DFT results

interstitial H in amorphous Ga-Zn-O with an Ga/Zn atomic ratio of 5/1, 9 sites averaged, local shell Ga1Zn1; HSE06 (remark: a learned potential made the glass; probably too shallow; leaves out levels buried in the valence band); filled Kohn-Sham level of H relative to the conduction band minimum (charge -1): -2.81 eV
a-InGaZnO (In:Ga:Zn = 1:2:1), In atom (bonded to 6 O at 2.06 to 2.42 Å), sample 4, generated by quenching, no defect introduced; HSE06 on r2SCAN geometries (remark: such values missed their lab check, which had only other elements; a learned potential made the glass); quadrupole coupling C_Q of ¹¹⁵In: 215 MHz
O_i in low-density a-InGaZnO4 (ρ = 5.53 g/cm³), at a site where it rests at charge 0 as a peroxide ion, with O bonded to In at 2.29 Å, In at 2.29 Å, and O bonded to In at 2.12 Å, In at 2.22 Å, In at 2.31 Å, Fermi level at the conduction band minimum, against ½O2; HISS (remark: a learned potential made the glass; not checked against measurements, and a related check on crystals missed; one site in one model); formation energy (charge 0): 1.24 eV; formation energy (charge -2): -2.12 eV
reaction Ti(CH3NCH2)(N(CH3)2)Cl2* → Ti(N(CH3)2)Cl2* + CH3NCH2* on Si/Ti-terminated C54-TiSi2(131) (axes a < b < c); r2SCAN+rVV10//rev-vdW-DF2 (remark: the same calculation in rev-vdW-DF2 missed its lab check); activation barrier from the adsorbed reactant: 0.26 eV
wurtzite GaN, complex formed by substitutional Mg on the Ga site and a Ga vacancy defect, charge -1, spin 3/2, about C1 symmetry, nucleus: N with 3 Ga at 1.93 Å, 3.51 Å from the atom with the most spin; r2SCAN on HSE06 geometries (remark: in a test radical the isotropic part was over 25% off the all-electron value); isotropic ¹⁴N hyperfine coupling a: 19.0 MHz; axial ¹⁴N hyperfine coupling b (A∥ = a + 2b): 11.5 MHz
reaction Ta(N(CH3)2)3* → Ta(N(CH3)2)2* + N(CH3)2* on N-terminated ε-TaN(10-11); harmonic transition-state theory on optB88-vdW//rev-vdW-DF2 (remark: the same calculation in rev-vdW-DF2 missed its lab check on barriers); log10 of the forward rate constant in s⁻¹ (200 °C): 6.9; log10 of the forward rate constant in s⁻¹ (300 °C): 7.9; log10 of the forward rate constant in s⁻¹ (400 °C): 8.6; log10 of the backward rate constant in s⁻¹ (300 °C, per site at unit coverages): 2.9
Si vacancy near the pseudomorphic Si0.5Ge0.5/Si(001) interface, d = 3.4 Å into Si from interface 1, 4 bonded Si neighbours; HISS (remark: one site in one model; the same calculation in HSE06 missed its lab check); effective correlation energy U (charge +1): 0.30 eV
N on O's site in a stack of amorphous Al2O3 between Mo(110) electrodes, 9.0 Å from the electrode's outer plane at interface 1, in the amorphous Al2O3, at a site bonded to 3 Al, 8.9×10¹³ per cm²; HSE06 (remark: one site in one model; the defect moves or rebonds away from this site); number of Bader electrons that the electrode gains from the defect: -0.21; length of the N atom's shortest bond, to Al: 1.84 Å; Bader charge of the N atom: -2.38 e
Ti at the (11-24)[1-100] symmetric tilt grain boundary in hcp Ru, one solute atom per 0.65 nm²; PBEsol (remark: only its sign in r2SCAN was checked against measurements); Rice-Wang change in the work of separation per solute atom (negative if embrittling) (solute at its most stable site on either fracture surface): -0.61 eV
gaseous Hf(NMe2)2(OH), name: bis(dimethylamido)(hydroxo)hafnium; binary-encounter-Bethe (BEB) theory on Hartree-Fock orbitals with an ωB97M-V threshold (remark: not checked against measurements; Hartree-Fock's electronic state may differ from DFT's); peak total electron-impact ionization cross section: 22.0 Å²; electron energy at the peak of the ionization cross section: 75 eV
gaseous Sn(NMe2)2(OiPr)2; PBE0-D3(BJ); dipole moment: 0.66 D; HOMO energy: -6.11 eV; theoretical HOMO-LUMO gap: 5.67 eV; zero-point energy: 943.7 kJ/mol; standard entropy at 298 K: 651 J/(mol K); harmonic wavenumber of the strongest infrared band: 996 cm-1
a-SiO2 with an OH site density of 4.1 sites/nm², reaction O-H* + MoCp2H2 → O-MoH(C5H5)2* + H2 (MoCp2H2 = bis(cyclopentadienyl)dihydridomolybdenum) at a full inhibitor layer of bis(dimethylamino)dimethylsilane (bound by SiMe2(NMe2)2 + H* → SiC4H12N* + C2H7N; 2.1 per nm²), less one molecule per cell,, 1.45 nm² periodic slab model; rev-vdW-DF2//r2SCAN+rVV10 (remark: not checked against measurements; a spectator ligand has slipped on or left its metal; includes a rearrangement of the surface; one patch of a glass that a learned potential made; the reference layer relaxed to a lower form; the slab has a lower form); transition-state energy (relative to the separated reactants): 1.95 eV; activation barrier (from the adsorbed state): 2.64 eV; shift of the transition-state energy by the inhibitor (inhibited less uninhibited surface, each at its best site): 1.75 eV